Simulation summary

According to hybrid DFT (HSE06), complex of one oxygen vacancy and 2 hydrogen atoms near the a-HfO₂/a-In₂O₃ interface (distance from interface 1 into the amorphous HfO₂: 2.0 Å) (remark: one site in one model; a lower structure may be missing; the passivant doesn't stay bonded at the defect; binding against interstitial H probably comes from the glass's unlike sites, not an attraction; not checked against measurements) has a binding energy (positive if bound) relative to 2 separate atoms of interstitial H 5.4 Å into the amorphous HfO2 (Fermi level at mid-gap of amorphous In2O3) of 0.87 eV.